{"compound": "Ba3Cu2Sc2O5Te2", "space_group": "I4/mmm", "system": "(105) surface", "method": "r2SCAN", "ionisation energy [eV]": 2.06}
{"compound": "(151)-oriented N₁₀Sc₈W surface", "space_group": "C2/m", "method": "r2SCAN", "ionisation energy [eV]": 3.99}
{"compound": "Cs4Bi2O5", "space_group": "C2/m", "system": "(201) surface", "method": "r2SCAN+rVV10", "ionisation energy [eV]": 3.36}
{"compound": "(001)-oriented As₅Cd₆Cl₅Si₂ surface", "space_group": "C2", "method": "r2SCAN", "ionisation energy [eV]": 6.80}
{"compound": "(40-3)-oriented Be₃CdSe₄ surface", "space_group": "P2₁", "method": "r2SCAN", "ionisation energy [eV]": 6.23}
{"compound": "(102)-oriented Ga₄GeSb₂Te surface", "space_group": "I-42m", "method": "r2SCAN+rVV10", "ionisation energy [eV]": 4.79}
{"compound": "(116)-oriented BiLaO₂Se surface", "space_group": "I4₁/amd", "method": "r2SCAN", "ionisation energy [eV]": 4.94}
{"compound": "(110)-oriented O₆Ta₂Ti surface", "space_group": "P4₂/mnm", "method": "r2SCAN", "ionisation energy [eV]": 4.08}
{"compound": "(001)-oriented AsSSc surface", "space_group": "P4/nmm", "method": "r2SCAN+rVV10", "ionisation energy [eV]": 5.70}
{"compound": "MgCr2O7", "space_group": "R-3m", "system": "(01-12) surface, no spin", "method": "r2SCAN", "ionisation energy [eV]": 8.26}
{"compound": "(110)-oriented BiO₂ surface", "space_group": "C2/c", "method": "r2SCAN", "ionisation energy [eV]": 5.13}
{"compound": "ZnSnSiO5", "space_group": "P21/m", "system": "(20-1) surface", "method": "r2SCAN", "ionisation energy [eV]": 8.13}
{"compound": "(10-11)-oriented Nb₂O₆Sr surface", "space_group": "P-31m", "method": "r2SCAN", "ionisation energy [eV]": 7.38}
{"compound": "(001)-oriented ClLaLiO₅TiY surface", "space_group": "P4/nmm", "method": "r2SCAN+rVV10", "ionisation energy [eV]": 7.22}
{"compound": "(10-10)-oriented InLa₃NiS₇ surface", "space_group": "P6₃", "method": "r2SCAN", "ionisation energy [eV]": 5.52}
{"compound": "(20-1)-oriented B-Ho₂O₃ surface", "method": "r2SCAN", "remark": "4f levels left out", "ionisation energy [eV]": 6.53}